Calculations on the removal of one surface atom as SiI3(g) on I-substituted H/4H-SiC(0001) (one H atop each outermost Si, 9.2 H per nm² replaced) (0.98 nm² cell) with RPBE//r2SCAN+rVV10 (remark: not checked against measurements; a rebuilt layer, which a real surface needn't reach; an upper bound; on the hexagonally stacked one of this polytype's two terraces) yield an energy cost of removal at the easiest site found, with any ligands abstracted from the surface of -0.15 eV.
With rev-vdW-DF2//r2SCAN+rVV10, we obtain for the removal of one surface atom as W(g) on tungsten (110) surface with a half-monolayer (2×1) oxygen overlayer in threefold hollow sites, after adsorption of 3.5 chlorine atoms per square nanometer (1.13 nm² cell) (remark: not checked against measurements; an upper bound) an energy cost of removal at the easiest site found, with any ligands abstracted from the surface of 9.92 eV.
With RPBE//r2SCAN+rVV10, we obtain for the removal of one surface atom as CH(g) on diamond(100)-(2×1), with one H on each dimer atom, after adsorbing 1.0 O per nm² (1.01 nm² cell) (remark: not checked against measurements; a rebuilt layer, which a real surface needn't reach; an upper bound) an energy cost of removal at the easiest site found, with any ligands abstracted from the surface of 7.71 eV.
Calculations on the removal of one surface atom as GeF4(g) on HF-covered buckled-dimer Si0.5Ge0.5(100)-p(2×2) (6.5 HF per nm², starting from the bare surface) (1.23 nm² cell) with HSE06//r2SCAN+rVV10 (remark: not checked against measurements; a rebuilt layer, which a real surface needn't reach; an upper bound; one random arrangement of the alloy) yield an energy cost of removal at the easiest site found, with any ligands abstracted from the surface of 6.58 eV.
With rev-vdW-DF2//r2SCAN+rVV10, we obtain for the removal of one surface atom as AuF3(g) on initially clean Au(111) after adsorption of 6.9 F atoms per nm² (0.87 nm² cell) (remark: not checked against measurements; a rebuilt layer, which a real surface needn't reach; an upper bound) an energy cost of removal at the easiest site found, with any ligands abstracted from the surface of 2.94 eV.
Calculations on the removal of one surface atom as GeH(g) on Ge(100)-(2×1)-H with H–Ge–Ge–H dimers, after uptake of 6.3 O per nm² (1.28 nm² cell) with rev-vdW-DF2//r2SCAN+rVV10 (remark: not checked against measurements; a rebuilt layer, which a real surface needn't reach; an upper bound) yield an energy cost of removal at the easiest site found, with any ligands abstracted from the surface of 4.60 eV.
With r2SCAN+rVV10, we obtain for the removal of one surface atom as NH3(g) on initially bare GaN(10-10), after adsorbing 6.1 HBr per nm² (0.99 nm² cell) (remark: not checked against measurements; an upper bound) an energy cost of removal at the easiest site found, with any ligands abstracted from the surface of 3.89 eV.